According to DFT-r2SCAN, Au4ZnIn intermetallic [Imma, orthorhombic] has a reflectance at a wavelength of 450 nm of 67 %, a reflectance at a wavelength of 550 nm of 76 %, a reflectance at a wavelength of 633 nm of 85 % and a reflectance at a wavelength of 650 nm of 85 %.

At the DFT-r2SCAN level, Ti4VIr3 intermetallic [Pmmm, orthorhombic] shows a reflectance at a wavelength of 450 nm of 51 %, a reflectance at a wavelength of 550 nm of 59 %, a reflectance at a wavelength of 633 nm of 61 % and a reflectance at a wavelength of 650 nm of 60 %.

At the DFT-r2SCAN level, ScHf3Zr3 intermetallic [P63/m, hexagonal] shows a reflectance at a wavelength of 450 nm of 57 %, a reflectance at a wavelength of 550 nm of 59 %, a reflectance at a wavelength of 633 nm of 57 % and a reflectance at a wavelength of 650 nm of 56 %.

According to DFT-r2SCAN, Y5Rh2Au2 intermetallic [Cmce, orthorhombic] has a reflectance at a wavelength of 450 nm of 51 %, a reflectance at a wavelength of 550 nm of 53 %, a reflectance at a wavelength of 633 nm of 56 % and a reflectance at a wavelength of 650 nm of 57 %.

At the DFT-r2SCAN level, Mg3In13 intermetallic [P4/mmm, tetragonal] shows a reflectance at a wavelength of 450 nm of 90 %, a reflectance at a wavelength of 550 nm of 91 %, a reflectance at a wavelength of 633 nm of 92 % and a reflectance at a wavelength of 650 nm of 92 %.

At the DFT-r2SCAN level, scandium manganese phosphide (Sc6MnP2) [P-62m, hexagonal] shows a reflectance at a wavelength of 450 nm of 33 %, a reflectance at a wavelength of 550 nm of 41 %, a reflectance at a wavelength of 633 nm of 48 % and a reflectance at a wavelength of 650 nm of 48 %.

According to r2SCAN+rVV10, LaYTeS [R3m, rhombohedral] has a reflectance at a wavelength of 450 nm of 20 %, a reflectance at a wavelength of 550 nm of 25 %, a reflectance at a wavelength of 633 nm of 52 % and a reflectance at a wavelength of 650 nm of 57 %.

According to DFT-r2SCAN, Sc5Ir6Al intermetallic [Immm, orthorhombic] has a reflectance at a wavelength of 450 nm of 35 %, a reflectance at a wavelength of 550 nm of 53 %, a reflectance at a wavelength of 633 nm of 60 % and a reflectance at a wavelength of 650 nm of 61 %.

At the DFT-r2SCAN level, Nb4Rh [Fmmm] shows a reflectance at a wavelength of 450 nm of 55 %, a reflectance at a wavelength of 550 nm of 59 %, a reflectance at a wavelength of 633 nm of 65 % and a reflectance at a wavelength of 650 nm of 67 %.

According to DFT-r2SCAN, LaSc3Ag2 intermetallic [P4/mmm, tetragonal] has a reflectance at a wavelength of 450 nm of 55 %, a reflectance at a wavelength of 550 nm of 56 %, a reflectance at a wavelength of 633 nm of 57 % and a reflectance at a wavelength of 650 nm of 58 %.

At the DFT-r2SCAN level, Y4AuSe3 [Cmmm] shows a reflectance at a wavelength of 450 nm of 31 %, a reflectance at a wavelength of 550 nm of 38 %, a reflectance at a wavelength of 633 nm of 36 % and a reflectance at a wavelength of 650 nm of 37 %.

According to r2SCAN+rVV10, Y4SbAsSe2 [P2/m] has a reflectance at a wavelength of 450 nm of 30 %, a reflectance at a wavelength of 550 nm of 24 %, a reflectance at a wavelength of 633 nm of 20 % and a reflectance at a wavelength of 650 nm of 19 %.

According to DFT-r2SCAN, Co4ZnGe6 [I-42m] has a reflectance at a wavelength of 450 nm of 48 %, a reflectance at a wavelength of 550 nm of 47 %, a reflectance at a wavelength of 633 nm of 44 % and a reflectance at a wavelength of 650 nm of 44 %.

According to r2SCAN+U+rVV10, mercury manganese fluoride (HgMnF2) [R-3m, rhombohedral] has a reflectance at a wavelength of 450 nm of 33 %, a reflectance at a wavelength of 550 nm of 34 %, a reflectance at a wavelength of 633 nm of 35 % and a reflectance at a wavelength of 650 nm of 35 %.

At the DFT-r2SCAN level, Mg3AgAu [Pm-3m] shows a reflectance at a wavelength of 450 nm of 81 %, a reflectance at a wavelength of 550 nm of 87 %, a reflectance at a wavelength of 633 nm of 87 % and a reflectance at a wavelength of 650 nm of 87 %.

At the DFT-r2SCAN level, magnesium zirconium oxide (MgZr3O) [Cmcm, orthorhombic] shows a reflectance at a wavelength of 450 nm of 54 %, a reflectance at a wavelength of 550 nm of 54 %, a reflectance at a wavelength of 633 nm of 55 % and a reflectance at a wavelength of 650 nm of 55 %.

According to DFT-r2SCAN, Cs2PtHg intermetallic [P-3m1, trigonal] has a reflectance at a wavelength of 450 nm of 28 %, a reflectance at a wavelength of 550 nm of 27 %, a reflectance at a wavelength of 633 nm of 28 % and a reflectance at a wavelength of 650 nm of 28 %.

At the DFT-r2SCAN level, Ag8GaAl2 intermetallic [C2/m, monoclinic] shows a reflectance at a wavelength of 450 nm of 65 %, a reflectance at a wavelength of 550 nm of 68 %, a reflectance at a wavelength of 633 nm of 75 % and a reflectance at a wavelength of 650 nm of 76 %.

At the DFT-r2SCAN level, Hf4AlC2 [Cmcm] shows a reflectance at a wavelength of 450 nm of 43 %, a reflectance at a wavelength of 550 nm of 41 %, a reflectance at a wavelength of 633 nm of 44 % and a reflectance at a wavelength of 650 nm of 44 %.

At the r2SCAN+rVV10 level, Mg2In3Bi4 [C2/m] shows a reflectance at a wavelength of 450 nm of 72 %, a reflectance at a wavelength of 550 nm of 72 %, a reflectance at a wavelength of 633 nm of 71 % and a reflectance at a wavelength of 650 nm of 70 %.

According to DFT-r2SCAN, Mg4HfZn5 [P4/mmm] has a reflectance at a wavelength of 450 nm of 70 %, a reflectance at a wavelength of 550 nm of 73 %, a reflectance at a wavelength of 633 nm of 74 % and a reflectance at a wavelength of 650 nm of 75 %.

At the DFT-r2SCAN level, VMo4 intermetallic [R-3m, rhombohedral] shows a reflectance at a wavelength of 450 nm of 58 %, a reflectance at a wavelength of 550 nm of 59 %, a reflectance at a wavelength of 633 nm of 60 % and a reflectance at a wavelength of 650 nm of 61 %.

According to DFT-r2SCAN, CuAu4Al intermetallic [Cmmm, orthorhombic] has a reflectance at a wavelength of 450 nm of 62 %, a reflectance at a wavelength of 550 nm of 71 %, a reflectance at a wavelength of 633 nm of 84 % and a reflectance at a wavelength of 650 nm of 85 %.

According to DFT-r2SCAN, Ca2PtSn2 intermetallic [C2/m, monoclinic] has a reflectance at a wavelength of 450 nm of 50 %, a reflectance at a wavelength of 550 nm of 42 %, a reflectance at a wavelength of 633 nm of 45 % and a reflectance at a wavelength of 650 nm of 47 %.